Calculated properties

Hf2TaS2Se4 (P3m1, #156) (-1.6% uniaxial strain along [0001]) was studied in rev-vdW-DF2, where its electronic density of states near the Fermi level (within about 0.2 eV) equals 0.324 states/eV per atom, its elastic strain energy equals 0.940 meV per atom and its tension-positive uniaxial stress equals -0.761 GPa.

Au2In2Sb (P-3m1, #164) was studied in r2SCAN+D3(BJ) (remark: doubtful), where its electronic density of states near the Fermi level (within about 0.2 eV) equals 0.359 states/eV per atom.

La2Sb2Te3 (R-3m, #166) was studied in optB88-vdW, where its electronic density of states near the Fermi level (within about 0.2 eV) equals 0.883 states/eV per atom.

Within SOGGA11, MnCoBi3 (Cmmm, #65) (+5.4% shear strain between [001] and [010]) is found to have an electronic density of states near the Fermi level (within about 0.2 eV) of 0.649 states/eV per atom, a spin polarization near the Fermi level of -11.61 % and a largest atomic spin magnetic moment of 3.664 μB.

Within rMGGAC, 2H-niobium disulfide (P63/mmc, #194) is found to have an electronic density of states near the Fermi level (within about 0.2 eV) of 0.894 states/eV per atom.

CoNi4 (I4/m, #87) (+1.5% shear strain between [110] and [001]) was studied in DFT-PBEsol, where its electronic density of states near the Fermi level (within about 0.2 eV) equals 1.319 states/eV per atom, its spin polarization near the Fermi level equals -74.80 %, its largest atomic spin magnetic moment equals 1.708 μB, its elastic strain energy equals 1.159 meV per atom and its tangential stress equals 2.393 GPa.

MoAs2 (molybdenum diarsenide) (Cmc21, #36) (+2% biaxial strain in the (001) plane) was studied in SCAN, where its electronic density of states near the Fermi level (within about 0.2 eV) equals 0.181 states/eV per atom.

Within LAK, Zr4TaN4 (I4/m, #87) (+3% biaxial strain in the (001) plane) is found to have an electronic density of states near the Fermi level (within about 0.2 eV) of 0.325 states/eV per atom.

Hf3CoNi2Si3 (P3m1) was studied in MS1, where its electronic density of states near the Fermi level (within about 0.2 eV) equals 0.536 states/eV per atom.

Within MN15-L, tetragonal yttrium dicarbide (+1.8% shear strain between [100] and [001]) is found to have an electronic density of states near the Fermi level (within about 0.2 eV) of 0.245 states/eV per atom and a mean Fermi velocity ⟨v_F⟩ of 9.696 10⁵ m/s.

CoIrAgCu (Pmm2, #25) was studied in DFT (LDA), where its electronic density of states near the Fermi level (within about 0.2 eV) equals 1.255 states/eV per atom, its mean Fermi velocity ⟨v_F⟩ equals 2.569 10⁵ m/s, its spin polarization near the Fermi level equals -50.50 % and its largest atomic spin magnetic moment equals 1.439 μB.

Within r2SCAN+D3(BJ), Nb2CSe2 (R-3m, #166) (-1% biaxial strain in the (0001) plane) (remark: doubtful: the average over energy may be far from the value at the Fermi level itself, and can even change the other way) is found to have an electronic density of states near the Fermi level (within about 0.2 eV) of 0.205 states/eV per atom.

Within DFT-PBEsol, La2Cd2Ge (Cmcm, #63) (+0.75% uniaxial strain along [100]) is found to have an electronic density of states near the Fermi level (within about 0.2 eV) of 0.922 states/eV per atom, an elastic strain energy of 0.243 meV per atom and a tension-positive uniaxial stress of 0.510 GPa.

Within SCAN, AgIn (P4mm, #99) (started as P4mm) (remark: doubtful) is found to have an electronic density of states near the Fermi level (within about 0.2 eV) of 0.377 states/eV per atom.

Within OFR2, Co4Fe3Pd (P-6m2) is found to have an electronic density of states near the Fermi level (within about 0.2 eV) of 1.158 states/eV per atom, a spin polarization near the Fermi level of -74.84 % and a largest atomic spin magnetic moment of 2.619 μB.

Within TASK, Sb3Se4 (R-3m, #166) (-2.4% uniaxial strain along [11-20]) is found to have an electronic density of states near the Fermi level (within about 0.2 eV) of 0.261 states/eV per atom.